Computed values

LAK with a full core hole on r2SCAN geometries gives an O atom (neighbours Ga at 1.87 Å (which has 4 O), Zn at 1.89 Å (4 O), In at 2.15 Å (6 O), In at 2.20 Å (6 O); 3.97 Å from the defect) at an O vacancy (charge 0; the missing O was bonded to 1 In and 2 Ga; nearest metals In at 1.3 Å, Ga at 1.8 Å, Ga at 2.4 Å, In at 3.3 Å and Zn at 3.5 Å) in amorphous In-Ga-Zn-O (In:Ga:Zn = 2:3:1) (remark: such values missed their lab check; a learned potential made the glass) a shift of the onset of the O K-edge absorption (relative to the same atom without the defect) of 0.52 eV and a shift of the centroid of the O K-edge absorption (relative to the same atom without the defect) of 0.01 eV.